Simulation summary

At the r2SCAN+U level, As2FeInO8 (space group No. 119) (T/K = 300) shows a median free path (heat carriers) of 9.8 nm, a median speed (heat carriers) of 2.8 km/s and a median lifetime (heat carriers) of 2.7 ps.
According to DFT-r2SCAN, LuO3Pr (space group No. 62) (T/K = 300) has a median free path (heat carriers) of 34 nm, a median speed (heat carriers) of 2.7 km/s and a median lifetime (heat carriers) of 9.8 ps.
According to DFT-r2SCAN, alpha-molybdenum disilicide (T/K = 300) has a median free path (heat carriers) of 44 nm, a median speed (heat carriers) of 4.1 km/s and a median lifetime (heat carriers) of 11 ps.
At the r2SCAN+rVV10 level, Ca2CsKSb2 (space group No. 99) (T/K = 300) shows a median free path (heat carriers) of 8.7 nm, a median speed (heat carriers) of 1.7 km/s and a median lifetime (heat carriers) of 5.3 ps.
At the DFT-r2SCAN level, berlinite-type boron phosphate (T/K = 300) shows a median free path (heat carriers) of 33 nm, a median speed (heat carriers) of 4.5 km/s and a median lifetime (heat carriers) of 7.3 ps.
At the DFT-r2SCAN level, ThGeO4 (thorium germanate) (space group No. 141) (T/K = 600) shows a median free path (heat carriers) of 25 nm, a median speed (heat carriers) of 2.8 km/s and a median lifetime (heat carriers) of 7.7 ps.
According to DFT-r2SCAN, KPZn (space group No. 194) (T/K = 300) has a median free path (heat carriers) of 21 nm, a median speed (heat carriers) of 2.5 km/s and a median lifetime (heat carriers) of 8.7 ps.
According to r2SCAN+U, pyrochlore manganese pyroantimonate (T/K = 300) has a median free path (heat carriers) of 16 nm, a median speed (heat carriers) of 3.4 km/s and a median lifetime (heat carriers) of 4.9 ps.